First-principles data

Q: What does ωB97M-V/SMD//B3LYP-D4 give for the aqueous cleavage of the Zr-N bond of ZrF3-NHZr(OH)3 (a cluster model of the oxidised surface of a nitride of Zr) by acid hydrolysis with H3O⁺ (3 further explicit waters, etchant at 1 mol/L, hydrolysis) (remark: this method missed its lab check; the change with temperature is unreliable; the metal has fewer neighbors than in many solids, so may react far more easily than its film; the metal may hold too few waters; ωB97M-V's barriers on metals are below measured ones; forms with a further bridge, which can be much lower, were left out)?
A: The activation free energy at 80 °C (largest rise from the reactants or any earlier minimum) is 62.6 kJ/mol, the per-bond log10 TST rate (rate in s⁻¹) for 1 M etchant at T = 80 °C is 3.6, the activation free energy at 160 °C (largest rise from the reactants or any earlier minimum) is 62.7 kJ/mol and the per-bond log10 TST rate (rate in s⁻¹) for 1 M etchant at T = 160 °C is 5.4.

Task: estimate the HSE result for an O vacancy holding one H in amorphous In-Hf oxide (In:Hf = 5:1) (mean over sites, Fermi level at the conduction band minimum, against ½O2 and ½H2) (remark: a learned potential made the glass; not checked against measurements).
Answer: charged-state formation energy (q = +1) 3.00 eV